Calculated properties

compound & space group & case & functional & remark & result \\
\hline
quartz (SiO$_{2}$) & P3$_{2}$21 & $\mathrm{F_{O}}$-$\mathrm{P_{Si}}$ pair, spin-1/2 center with charge -1 and roughly C1 symmetry & HSE & this charge is never the stable one & total spin-up minus spin-down population of the F atoms 0.04 electrons; total spin-up minus spin-down population of the O atoms 0.28 electrons; total spin-up minus spin-down population of the P atoms 0.40 electrons; total spin-up minus spin-down population of the Si atoms 0.27 electrons \\
decomposition of surface-bound CH$_{3}$CH$_{2}$CH$_{2}$CH$_{3}$ to surface-bound CH$_{3}$CH$_{2}$CH$_{2}$CH$_{2}$ and hydrogen adatom on Ni(111) & - & - & harmonic transition-state theory on r²SCAN+rVV10//rev-vdW-DF2 & the same calculation in rev-vdW-DF2 missed its lab check on barriers & log10(k$_{1}$/s⁻¹), forward step, T = 200 °C 4.3; log10(k$_{1}$/s⁻¹), forward step, T = 300 °C 5.6; log10(k$_{1}$/s⁻¹), forward step, T = 400 °C 6.6; log10(k$_{rev}$/s⁻¹) at 300 °C, per site at unit coverages 6.0; log10 of the reactive sticking coefficient at 300 °C -5.0 \\
low-density a-InGaZnO$_{4}$ (ρ = 5.24 g/cm³) & - & Zn atom (bonded to 4 O at 1.93 to 2.08 Å), non-defective cell, melt-quench realization 5 & r²SCAN with semicore states & such values missed their lab check; a learned potential made the glass & QCC C_Q for Zn-67 21.0 MHz \\
amorphous Al2O3 with 7.2 OH per nm² & - & reaction BuCCH → C6H9* + H* (by C-H scission; BuCCH = 1-hexyne), 1.11 nm² cell & optB88-vdW//r²SCAN+rVV10 & not checked against measurements; one patch of a glass that a learned potential made; the slab has a lower form & final-state energy with products adsorbed, relative to reactants at infinite separation -0.32 eV \\
bare Ir(111) slab & - & Cl atom (in Cl4Ta; bonded to Ta, and to Ir of the surface; one of 3 alike) of the adsorbed product of the step TaCl5 → TaCl4* + Cl*, coverage = 0.98/nm2 & PBEsol ΔSCF on r²SCAN+rVV10 geometries & not checked against measurements; the product may have lower forms & Cl 2p3/2 core-electron binding energy (CEBE) shift, with the work function of the surface without adsorbate added, vs. the mean CEBE of the inequivalent Cl atoms attached to Ta in an isolated TaCl$_{5}$ molecule -1.58 eV \\
single Cu adatom at an Zn-substituted A-type step of Cu(111), with every second edge atom replaced by Zn & - & - & transition-state theory on RPBE with r²SCAN+rVV10's prefactor & the same calculation in r2SCAN+rVV10 missed its lab check on barriers; the added element's arrangement is assumed & k$_{edge}$ per path for hopping along the step foot (T = 25 °C) 4.3e+07 s⁻¹; k$_{edge}$ per path for hopping along the step foot (T = 100 °C) 4.2e+08 s⁻¹; k$_{edge}$ per path for hopping along the step foot (T = 250 °C) 5.8e+09 s⁻¹; k$_{edge}$ per path for hopping along the step foot (T = 400 °C) 2.5e+10 s⁻¹ \\
CdSe & F-43m & slip by 1/2[110] on (001), between atomic planes 1.53 Å apart & PBEsol on r²SCAN geometries & not checked against measurements & γ$_{us}$ (normal relaxation only) 1046 mJ/m² \\
F-43m InAs host with germanium incorporated at 3.7% of the indium lattice positions (6.6×10²⁰ cm⁻³) & - & periodic dopant array, charge state q = 0, cell fixed to the undoped r2SCAN+rVV10 lattice, no SOC & HSE06 on r²SCAN geometries & not checked against measurements & height of the Fermi level above the conduction band bottom for rigid-band doping of the pure crystal to the same free-electron density 1.391 eV; DOS at the Fermi level in the rigid-band approximation (undoped host, same electron density) 3.3e+21 per eV per cm³ \\
non-crystalline In–Ga–Zn oxide with [In]:[Ga]:[Zn] = 1:2:1 & - & O atom (bonded to 1 In and 3 Zn; 3.11 Å from the defect) at interstitial H (charge -1; as H on metal; nearest metals Zn at 1.7 Å, In at 2.0 Å, In at 2.6 Å, Zn at 3.0 Å and Ga at 3.1 Å) & HSE06 on r²SCAN geometries & such values missed their lab check; a learned potential made the glass; usually not the lowest form at this charge & ¹⁷O quadrupolar coupling constant C_Q -1.79 MHz \\
monoclinic Al7 In1 N8 & Cm & point defect $\mathrm{As_{Al}}$, chemically ordered alloy, 2a site, 4 N neighbors, mean bond length 1.91 Å & DD-RSH-CAM & a charge may not be stable & charge-state transition level (-1/0) referenced to the VBM 4.72 eV; charge-state transition level (-1/0) under the CBM 0.50 eV; charge-state transition level (-2/-1) referenced to the VBM 4.74 eV; charge-state transition level (-2/-1) under the CBM 0.48 eV \\
bixbyite In$_{2}$O$_{3}$ & Ia$\bar{3}$ & $\mathrm{F_{O}}$-$\mathrm{v_{In}}$ pair, charge -1, spin 1/2, on the In site with 6 O at a mean 2.19 Å, about C1 symmetry, nucleus: F with 3 In at 2.21 to 2.31 Å, part of the defect, 4.61 Å from the atom with the most spin & HSE & this charge is never the stable one & Voronoi spin population of the atom 0.000 electrons \\
acid hydrolysis of the In–As bond in the InAs cluster model In(OH)$_{2}$(H$_{2}$O)-AsH$_{2}$ by aqueous H$_{3}$O⁺ & - & hydrolysis in 1 M etchant with 3 extra explicit solvent waters & ωB97M-V/SMD//B3LYP-D4 & this method missed its lab check; includes the metal's uptake of water; the metal may hold too few waters & ΔG(separated reactants → reactant complex) at 25 °C -40.6 kJ mol⁻¹; Gibbs energy of the first transition state relative to the separated reactants (3 H transfers, 25 °C) 65.1 kJ/mol; Gibbs energy of the reaction intermediate referenced to the infinitely separated reactants (bond still intact, nothing newly coordinated to the metal except water, 25 °C) 7.3 kJ mol⁻¹; relative free energy of TS2 at 25 °C (In-As cleavage, separated reactants taken as zero) 21.5 kJ mol⁻¹; Gibbs free energy of the product complex relative to the separated reactants at 25 °C 13.1 kJ mol⁻¹ \\
Ge dangling bond (backed by three O) with P in place of the Ge near the interface of nitrided GeO2 on Ge(001) & - & 5.1 Å into the a-GeO$_{2}$ from interface 1 & HSE & one site in one model & integrated spin density in charge state 0 0.00 Bohr magnetons; distance from the P atom to its nearest bonded neighbor, O, in the 0 charge state 1.596 angstrom; IAO-based partial atomic charge on P at total charge 0 1.29 e \\
bare ruthenium (0001) substrate & - & band of the in-plane vibration of H bonded to three Ru (the higher in wavenumber of 2 such; one mode per cell) at the reacting site before the step NMe2* + H* → HNMe2 (earlier: HNMe2 dissociates at a bond to H), cell area 1.0 nm² & GGA-PBEsol & such values missed their lab check in r2SCAN+rVV10 & harmonic frequency 884 cm-1 \\
transition state in the aqueous cleavage of the Ge-Si bond of GeH(SiH3)2-SiH3 (a cluster model of SiGe) by HF2⁻ & - & 3 further explicit waters, etchant at 1 mol/L, direct path with no adduct; at this point: Si-F forms, Ge-F forms, Ge-Si breaks and H transfer & ωB97M-V/SMD//B3LYP-D4 & - & Wiberg bond index of the Ge–Si bond to the leaving group 0.20; IAO partial charge of the central Ge 0.43 e; IAO charge q(Si) of the leaving atom -0.02 e; Wiberg bond order (WBO) of the forming germanium–fluorine bond 0.46 \\
adsorbate-free Pt(111) & - & one impact of a neutral 6.8 eV Xe atom, polar angle of incidence 30°, impact parameters of 0.97 Å and 1.60 Å with respect to two first-layer Pt atoms, surface temperature 0 K, depth counted downward from the top host atom & r²SCAN molecular dynamics & one trajectory, not a mean & ΔPE at 1.3 fs -0.07 eV; ΔPE at 24 fs -0.11 eV; ΔPE at 44.4 fs -0.05 eV; ΔPE at 65.1 fs 0.47 eV; ΔPE at 88.9 fs 3.68 eV; ΔPE at 94 fs 3.62 eV \\
TaN & P-6m2 & WC-type structure, in compression along [0001], other stresses relaxed & r²SCAN & - & minimum phonon frequency over q-points commensurate with a small supercell at a compressive strain of 16% (excluding acoustic modes at Γ, imaginary given as negative) 2.51 THz; minimum phonon frequency over q-points commensurate with a small supercell at a compressive strain of 20% (excluding acoustic modes at Γ, imaginary given as negative) -0.85 THz \\
clean Mo(110) slab & - & etch step CH3F(g) → CH3 (on 3 Mo) + F (on 3 Mo) (CH3F breaking its C-F bond), 1.12 nm² surface cell & RPBE//r²SCAN+rVV10 & not checked against measurements; its electronic state is in doubt & reactant adsorption energy before reaction (negative means binding) 0.10 eV \\
monoclinic HfO2(010) between TiN(001) electrodes & - & O atom (bonded to 3 Hf at 2.06 to 2.25 Å and 1 La at 2.38 Å; bonded to the added La; 4.4 Å into the monoclinic HfO2(010) from the electrode's outer plane) at La on Hf's site (2.8 Å into the monoclinic HfO2(010) from the electrode's outer plane) in a stack & LAK ΔSCF on r²SCAN geometries & atoms' shifts narrowly missed their lab check; one small model of the interface; the stack has a lower, rebuilt form; the shift's zero is unsure by a few tenths of an eV & O 1s core-level shift relative to the mean binding energy 3 to 5.5 Å from the metal in defect-free monoclinic HfO$_{2}$(010) -0.13 eV \\
the gas-phase ion-pair formation e⁻ + TaCl4(OEt) → TaCl3(OEt)⁺ + Cl⁻ + e⁻ & - & - & PBE0-D3(BJ)//ωB97X-D3(BJ) & not checked against measurements & minimum energy thermochemically required for the reaction at 0 K 6.69 eV \\
one Nb-for-Al substitution 2.8 Å deep in RuAl(100) with Al termination & - & - & rev-vdW-DF2 & this method missed its lab check on pure metals & substitutional formation energy E$_{form}$ (Nb supplied by solid niobium, Al removed to solid aluminum) 0.02 eV; energy of the impurity at this site relative to the same kind of site 5.8 Å deep (negative means more stable here) 0.20 eV \\
surface reaction CH$_{2}$CHCH* → CHCHCH* + H* on the Si-terminated MnP-type RhSi(011) surface (axes b < a < c) & - & - & harmonic transition-state theory on optB88-vdW//rev-vdW-DF2 & the same calculation in rev-vdW-DF2 missed its lab check on barriers & log10(k$_{1}$/s⁻¹), forward step, T = 200 °C 6.3; log10(k$_{1}$/s⁻¹), forward step, T = 300 °C 7.5; log10(k$_{1}$/s⁻¹), forward step, T = 400 °C 8.3; log10(k$_{rev}$/s⁻¹) at 300 °C, per site at unit coverages 8.1 \\
initially bare monoclinic ZrO2(-111), after replacing 5.3 O per nm² by 2 Br each & - & 1.33 nm² cell & HSE06//r²SCAN+rVV10 & a rebuilt layer, which a real surface needn't reach & modification-induced vacuum level shift, measured against the potential deep inside the slab 2.02 eV \\
non-crystalline In–Ga–Zn oxide with [In]:[Ga]:[Zn] = 3:1:2 & - & Zn atom (neighbours O at 1.95, 1.96, 2.00 and 2.08 Å; nearest metal Zn at 2.97 Å; 2.32 Å from the defect) at interstitial H (charge +1; as a hydroxyl; nearest metals Zn at 2.3 Å, Zn at 2.3 Å, In at 2.6 Å, In at 2.9 Å and In at 3.0 Å) & LAK on r²SCAN geometries & such values missed their lab check; a learned potential made the glass & QCC C_Q for Zn-67 28.1 MHz; asymmetry parameter of the nuclear quadrupole interaction 0.19 \\